First-principles data

We ran r2SCAN+rVV10 on a free-standing (101) film of 8 cation layers cut from polar orthorhombic (Pca21) HfO2 (polar axis c, with 3 × (O added as a peroxide) on each face per 36 Å² cell) (remark: not checked against measurements; it may have no barrier to the lower form; only metastable; the k-mesh can miss a band edge) and found that its electron affinity (from the bulk band edge, polarization's positive face) is 1.64 eV and its electron affinity (from the bulk band edge, polarization's negative face) is 4.51 eV. When an unsupported (010) nanosheet comprising 6 cationic layers of m-ZrO2 (P21/c) (pristine surface, (1×2) cell) is calculated with HSE06 on r2SCAN+rVV10 geometries (remark: not checked against measurements; the k-mesh can miss a band edge), the electron affinity (from the bulk band edge, mean of both faces) is 3.60 eV.